monoclinic hafnium oxide, Ca substituting for Hf next to Si substituting for Hf, charge -1, spin 1/2, about C1 symmetry, nucleus: O with 1 Si at 1.73 Å, 1 Hf at 2.24 Å and 1 Ca at 2.78 Å, with the most spin by HSE06 hybrid DFT (remark: this charge is never the stable one) => isotropic ¹⁷O hyperfine coupling a -71.3 MHz, axial ¹⁷O hyperfine coupling b (A∥ = a + 2b) -81.2 MHz, quadrupole coupling eQVzz/h of ¹⁷O 8.20 MHz, field-gradient asymmetry η 0.62, net spin on the atom (in its Voronoi cell) 0.496 electrons, net s spin on the atom (in its PAW sphere) 0.012 electrons
MgO (space group Fm-3m), Ga on Mg's site, charge 0, spin 1/2, about Oh symmetry, nucleus: O with 6 Mg at 2.10 to 2.11 Å, 4.71 Å from the atom with the most spin, mean of 24 alike by r2SCAN on HSE06 geometries (remark: this charge is never the stable one; in a test radical the isotropic part was over 25% off the all-electron value) => isotropic ¹⁷O hyperfine coupling a -6.15 MHz, axial ¹⁷O hyperfine coupling b (A∥ = a + 2b) -0.22 MHz
θ-alumina, Hf substituting for Al next to Mg substituting for Al, charge -1, spin 1/2, on the Al site with 6 O at a mean 1.93 Å and the Al site with 6 O at a mean 1.93 Å, about C1 symmetry, nucleus: O with 3 Al at 1.78 to 1.83 Å, 3.18 Å from the atom with the most spin by HSE06 hybrid DFT => isotropic ¹⁷O hyperfine coupling a -101 MHz, axial ¹⁷O hyperfine coupling b (A∥ = a + 2b) -9.39 MHz, quadrupole coupling eQVzz/h of ¹⁷O 3.52 MHz, field-gradient asymmetry η 0.19, net spin on the atom (in its Voronoi cell) 0.080 electrons, net s spin on the atom (in its PAW sphere) 0.011 electrons
monoclinic zirconia, Mg substituting for Zr next to Si substituting for Zr, charge -1, spin 1/2, about C1 symmetry, nucleus: O with 2 Zr at 2.09 to 2.15 Å, with the most spin by PBEsol on HSE06 geometries (remark: this charge is never the stable one) => isotropic ¹⁷O hyperfine coupling a -26.0 MHz, axial ¹⁷O hyperfine coupling b (A∥ = a + 2b) -99.6 MHz, quadrupole coupling eQVzz/h of ¹⁷O -10.6 MHz, net spin on the atom (in its Voronoi cell) 0.677 electrons
cubic Y2O3 (space group Ia-3), Al on Y's site next to interstitial H, charge 0, spin 1/2, on the Y site with 6 O at a mean 2.28 Å, about C1 symmetry, nucleus: O with 4 Y at 2.23 to 2.31 Å and 1 H at 2.49 Å, 2.49 Å from the atom with the most spin by DD-PBE0 on HSE06 geometries (remark: this charge is never the stable one) => isotropic ¹⁷O hyperfine coupling a -10.4 MHz, axial ¹⁷O hyperfine coupling b (A∥ = a + 2b) -5.78 MHz, quadrupole coupling eQVzz/h of ¹⁷O -0.52 MHz, net spin on the atom (in its Voronoi cell) 0.032 electrons
beta-gallium oxide (space group No. 12), Pt substituting for Ga, charge 0, spin 1/2, on the Ga site with 6 O at a mean 2.00 Å, about C1 symmetry, nucleus: O with 2 Ga at 1.84 to 1.95 Å and 1 Pt at 2.02 Å, 2.02 Å from the atom with the most spin by DD-PBE0 on HSE06 geometries => isotropic ¹⁷O hyperfine coupling a -12.4 MHz, axial ¹⁷O hyperfine coupling b (A∥ = a + 2b) -3.01 MHz, quadrupole coupling eQVzz/h of ¹⁷O 6.95 MHz, net spin on the atom (in its Voronoi cell) 0.015 electrons
quartz (silica) (space group No. 154), Mg substituting for Si next to Sn substituting for Si, charge -1, spin 1/2, about C1 symmetry, nucleus: O with 1 Sn at 1.93 Å and 1 Mg at 2.01 Å, with the most spin by r2SCAN on HSE06 geometries (remark: HSE06, which gave the structure, may spread the hole too far; in a test radical the isotropic part was over 25% off the all-electron value) => isotropic ¹⁷O hyperfine coupling a -83.7 MHz, axial ¹⁷O hyperfine coupling b (A∥ = a + 2b) -90.7 MHz
hafnon (hafnium silicate), F substituting for O next to Y substituting for Hf, charge -1, spin 1/2, about Cs symmetry, nucleus: O with 1 Si at 1.64 Å and 2 Hf at 2.12 to 2.18 Å, 2.88 Å from the atom with the most spin by HSE06 hybrid DFT (remark: this charge is never the stable one) => isotropic ¹⁷O hyperfine coupling a -65.7 MHz, axial ¹⁷O hyperfine coupling b (A∥ = a + 2b) -7.56 MHz, quadrupole coupling eQVzz/h of ¹⁷O -2.69 MHz, field-gradient asymmetry η 0.76, net spin on the atom (in its Voronoi cell) 0.068 electrons, net s spin on the atom (in its PAW sphere) 0.007 electrons
HZO (space group No. 7), Si substituting for Hf next to Sr substituting for Hf, polar orthorhombic phase, Hf and Zr in alternate (001) planes, charge -1, spin 1/2, about C1 symmetry, nucleus: O with 1 Si at 1.68 Å, 1 Zr at 2.25 Å and 1 Sr at 2.62 Å, 2.07 Å from the atom with the most spin by DD-PBE0 on HSE06 geometries (remark: this charge is never the stable one) => isotropic ¹⁷O hyperfine coupling a -85.8 MHz, axial ¹⁷O hyperfine coupling b (A∥ = a + 2b) -58.0 MHz, quadrupole coupling eQVzz/h of ¹⁷O 6.60 MHz, net spin on the atom (in its Voronoi cell) 0.349 electrons
tetragonal strontium titanate, Cd substituting for Ti, charge -1, spin 1/2, about C1 symmetry, nucleus: O with 1 Ti at 1.81 Å, 1 Cd at 2.14 Å and 4 Sr at 2.58 to 3.04 Å, 5.01 Å from the atom with the most spin by DD-PBE0 on HSE06 geometries (remark: this charge is never the stable one; some of the distortion may be the host's own) => isotropic ¹⁷O hyperfine coupling a -4.22 MHz, axial ¹⁷O hyperfine coupling b (A∥ = a + 2b) -2.42 MHz, quadrupole coupling eQVzz/h of ¹⁷O -1.52 MHz, net spin on the atom (in its Voronoi cell) 0.013 electrons
argutite (germanium dioxide), Ga substituting for Ge next to Si substituting for Ge, charge 0, spin 1/2, about Cs symmetry, nucleus: O with 1 Si at 1.84 Å, 1 Ge at 2.05 Å and 1 Ga at 2.08 Å, with the most spin by DD-PBE0 on HSE06 geometries => isotropic ¹⁷O hyperfine coupling a -55.5 MHz, axial ¹⁷O hyperfine coupling b (A∥ = a + 2b) -121 MHz, quadrupole coupling eQVzz/h of ¹⁷O -11.1 MHz, net spin on the atom (in its Voronoi cell) 0.786 electrons
rutile titanium dioxide (space group No. 136), Co substituting for Ti, charge +1, spin 1, about C1 symmetry, nucleus: O with 3 Ti at 1.90 to 2.02 Å, 2.83 Å from the atom with the most spin by DD-PBE0 on HSE06 geometries (remark: this charge is never the stable one) => isotropic ¹⁷O hyperfine coupling a -1.23 MHz, axial ¹⁷O hyperfine coupling b (A∥ = a + 2b) -1.62 MHz, net spin on the atom (in its Voronoi cell) 0.017 electrons